{"formula": "InCo4Ge6", "sg": "I-42m, No. 121", "xc": "DFT (r2SCAN)", "magnetic moment [μB/atom]": 0.00}
{"formula": "Ag2ZrF7", "sg": "C2/c", "xc": "r2SCAN+rVV10", "remark": "the magnetic order is undecided", "magnetic moment [μB/atom]": 0.10}
{"formula": "AlAuV6", "sg": "Pm-3, No. 200", "xc": "DFT (r2SCAN)", "magnetic moment [μB/atom]": 0.00}
{"formula": "Ni4SrO8", "sg": "R-3m, No. 166", "xc": "r2SCAN+U", "magnetic moment [μB/atom]": 0.00}
{"formula": "Ni4ScP2", "sg": "P42/mnm, No. 136", "xc": "DFT (r2SCAN)", "magnetic moment [μB/atom]": 0.00}
{"formula": "PbTiO3", "sg": "Pbam", "xc": "hybrid DFT (HSE06)", "magnetic moment [μB/atom]": 0.00}
{"formula": "La3Si4", "sg": "Immm, No. 71", "xc": "DFT (r2SCAN)", "remark": "the magnetic order is undecided", "magnetic moment [μB/atom]": 0.09}
{"formula": "InAsTe3", "sg": "Pnma", "xc": "r2SCAN+rVV10", "magnetic moment [μB/atom]": 0.00}
{"formula": "GaCdBO4", "sg": "Pnma, No. 62", "xc": "hybrid DFT (HSE06)", "magnetic moment [μB/atom]": 0.00}
{"formula": "NiTc2U", "sg": "P4/mmm, No. 123", "xc": "DFT (r2SCAN)", "magnetic moment [μB/atom]": 0.00}
{"formula": "FeBi3O6", "sg": "Cmc21, No. 36", "xc": "DFT (r2SCAN)", "magnetic moment [μB/atom]": 0.00}
{"formula": "TiIrO4", "sg": "Cmmm", "xc": "DFT (r2SCAN)", "magnetic moment [μB/atom]": 0.00}
{"formula": "CaSbO3", "sg": "P21/c", "xc": "DFT (r2SCAN)", "magnetic moment [μB/atom]": 0.00}
{"formula": "ReHf3", "sg": "Immm, No. 71", "xc": "DFT (PBEsol)", "magnetic moment [μB/atom]": 0.00}
{"formula": "Hf2TcRu", "sg": "Fm-3m", "xc": "DFT (r2SCAN)", "magnetic moment [μB/atom]": 0.00}
{"formula": "CuNbO3", "sg": "C2/m", "xc": "r2SCAN+U", "magnetic moment [μB/atom]": 0.00}